First-principles data

aqueous cleavage of the Sb-O bond of Sb(OH)2-OSb(OH)2 (a cluster model of the native oxide of a III-V compound of Sb) by F⁻, 3 extra explicit H2O, [etchant] = 1 M, associative pathway
functional: ωB97M-V/SMD//B3LYP-D4
remark: this method missed its lab check
free energy of adduct intermediate IM3 with respect to the isolated reactants at 25 °C: 60.7 kJ mol⁻¹
free energy of the product complex with respect to the isolated reactants at 25 °C: 37.2 kJ mol⁻¹

the aqueous cleavage of the Si-O bond of Si(NH2)2(OH)-OSiH3 (a cluster model of silicon oxynitride) by HF, 3 further explicit waters, etchant at 1 mol/L, associative path
functional: PBE0-D3(BJ)/SMD//B3LYP-D4
remark: this method missed its lab check
free energy of adduct intermediate IM3 with respect to the isolated reactants at 25 °C: -49.9 kJ mol⁻¹
ΔG(TS4) vs. separated reactants (Si-F formation, 25 °C): -12.1 kJ mol⁻¹
Gibbs free energy change from the separated reactants to the fourth intermediate (an adduct) at 25 °C: -62.5 kJ mol⁻¹
free energy of TS5 (Si-O bond breaking) at 25 °C with respect to the separated reactants: 4.3 kJ mol⁻¹
free energy of the product complex with respect to the isolated reactants at 25 °C: -41.8 kJ mol⁻¹

silicon nitride wet-etch step in which aqueous H3O⁺ breaks the Si-N bond of the model cluster Si(NH2)3-NHSiH3 by acid hydrolysis, 3 extra explicit H2O, [etchant] = 1 M, associative pathway
functional: PBE0-D3(BJ)/SMD//B3LYP-D4
remark: this method missed its lab check
free energy of adduct intermediate IM3 with respect to the isolated reactants at 25 °C: -24.2 kJ mol⁻¹
relative Gibbs energy of TS4 (3 H transfers, 25 °C, separated reactants taken as zero): -19.2 kJ mol⁻¹
Gibbs free energy change from the separated reactants to the fourth intermediate (an adduct) at 25 °C: -93.6 kJ mol⁻¹
G(fifth intermediate, adduct) − G(separated reactants) at 25 °C: -54.8 kJ mol⁻¹
Gibbs energy of the sixth transition state relative to the separated reactants (H transfer, 25 °C): -53.6 kJ/mol
free-energy change for forming the sixth intermediate (adduct) from the separated reactants at 25 °C: -63.4 kJ mol⁻¹

HCl-mediated Si–O bond scission in the SiO2 model cluster SiF3-OSiH3 in water, 3 additional explicit water molecules, 1 M preassociated etchant, associative pathway
functional: ωB97M-V/C-PCM//B3LYP-D4
remark: this method missed its lab check
free energy of adduct intermediate IM3 with respect to the isolated reactants at 25 °C: 52.8 kJ mol⁻¹
G(TS4) − G(separated reactants) for Si–O cleavage with H transfer at 25 °C: 87.7 kJ mol⁻¹
free energy of the product complex with respect to the isolated reactants at 25 °C: 62.4 kJ mol⁻¹

rupture of the Si–N linkage of the SiF2-NH moiety in a ring-shaped silicon nitride model cluster, SiF2NH(SiH2NH)2, by HF in water, 3 extra explicit H2O, [etchant] = 1 M, associative pathway
functional: r2SCAN-D4/SMD//B3LYP-D4
remark: this method missed its lab check
free energy of adduct intermediate IM3 with respect to the isolated reactants at 25 °C: -10.1 kJ mol⁻¹
ΔG(isolated reactants → Si–N cleavage TS4) at 25 °C: -0.6 kJ mol⁻¹
free energy of the product complex with respect to the isolated reactants at 25 °C: -66.3 kJ mol⁻¹

wet-etch step in which aqueous HF2⁻ cleaves the SiC or SiCO model cluster Si(OH)F2-CH2SiH3 at the Si-C bond, 3 extra explicit H2O, [etchant] = 1 M, associative pathway
functional: PBE0-D3(BJ)/SMD//B3LYP-D4
remark: this method missed its lab check
free energy of adduct intermediate IM3 with respect to the isolated reactants at 25 °C: 23.3 kJ mol⁻¹
Gibbs energy of the fourth transition state relative to the separated reactants (Si-C breaks and H transfer, 25 °C): 113.2 kJ/mol
free energy of the product complex with respect to the isolated reactants at 25 °C: -85.2 kJ mol⁻¹

NH2O⁻-mediated Si–N bond breaking in the Si(NHSiH3)3-NH2 cluster model of silicon nitride in water, 3 extra explicit H2O, [etchant] = 1 M, associative pathway
functional: PBE0-D3(BJ)/SMD//B3LYP-D4
remark: this method missed its lab check
free energy of adduct intermediate IM3 with respect to the isolated reactants at 25 °C: 45.3 kJ mol⁻¹
ΔG(isolated reactants → Si–N cleavage TS4) at 25 °C: 48.8 kJ mol⁻¹
free energy of the product complex with respect to the isolated reactants at 25 °C: -22.7 kJ mol⁻¹

NH4⁺-assisted cleavage by F⁻ of the Si–O bond in a Si(OH)F2-OSiH3 cluster representing SiO2 in water, 3 additional explicit water molecules, 1 M preassociated etchant, associative pathway
functional: DLPNO-CCSD(T)/CBS//B3LYP-D4 plus ωB97M-V/SMD solvation
remark: this method missed its lab check
free energy of adduct intermediate IM3 with respect to the isolated reactants at 25 °C: 40.7 kJ mol⁻¹
free energy of the product complex with respect to the isolated reactants at 25 °C: -2.2 kJ mol⁻¹

aqueous cleavage of the Hf-O bond of Hf(OH)3-OAl(OH)2(H2O) (a cluster model of doped or mixed HfO2) by H2O2 (keeping its O-O bond), explicit solvation by 3 further H2O, 1 mol dm⁻³ etchant, mechanism in which the metal first coordinates the new ligand
functional: LC-ωPBE-D3(BJ)/SMD//B3LYP-D4
remark: this method missed its lab check; includes the metal's uptake of water; the metal may hold too few waters; forms with a further bridge, which can be much lower, were left out
third-intermediate free energy relative to infinitely separated reactants (non-water ligand added to the metal, bond still intact, T = 25 °C): -82.1 kJ mol⁻¹
ΔG(isolated reactants → Hf–O cleavage TS4) at 25 °C: -34.5 kJ mol⁻¹
free energy of the product complex with respect to the isolated reactants at 25 °C: -52.7 kJ mol⁻¹

NH3-mediated Si–O bond scission in the SiO2 model cluster Si(OSiH3)2(OH)-OSiH3 in water, 3 extra explicit H2O, [etchant] = 1 M, associative pathway
functional: ωB97M-V/C-PCM//B3LYP-D4
remark: this method missed its lab check
free energy of adduct intermediate IM3 with respect to the isolated reactants at 25 °C: 97.5 kJ mol⁻¹
Gibbs free energy change from the separated reactants to the fourth intermediate (an adduct) at 25 °C: 97.7 kJ mol⁻¹
ΔG(isolated reactants → Si–O cleavage TS4) at 25 °C: 97.4 kJ mol⁻¹
free energy of the product complex with respect to the isolated reactants at 25 °C: 58.1 kJ mol⁻¹

NH3-mediated Si–O bond scission in the SiO2 model cluster Si(OSiH3)F2-OSiH3 in water, 3 extra explicit H2O, [etchant] = 1 M, associative pathway
functional: r2SCAN-D4/SMD//B3LYP-D4
remark: this method missed its lab check
free energy of adduct intermediate IM3 with respect to the isolated reactants at 25 °C: 39.2 kJ mol⁻¹
ΔG(isolated reactants → Si–O cleavage TS4) at 25 °C: 43.5 kJ mol⁻¹
free energy of the product complex with respect to the isolated reactants at 25 °C: 19.7 kJ mol⁻¹

aq. H2O2 oxidation of Ge(OH)3-SiH3 (Ge-Si bond, SiGe cluster model), 3 additional explicit water molecules, 1 M etchant, stepwise oxidation
functional: ωB97M-V/C-PCM//B3LYP-D4
remark: this method missed its lab check
Gibbs energy of the third intermediate relative to the separated reactants (with the bond broken and nothing in its place, 25 °C): 10.6 kJ/mol
Gibbs energy of the fourth intermediate relative to the separated reactants (with the bond broken and nothing in its place, 25 °C): -35.2 kJ/mol
Gibbs energy of the fifth transition state relative to the separated reactants (Ge-O forms, O-O breaks and H transfer, 25 °C): 68.5 kJ/mol
free energy of the product complex with respect to the isolated reactants at 25 °C: -431.9 kJ mol⁻¹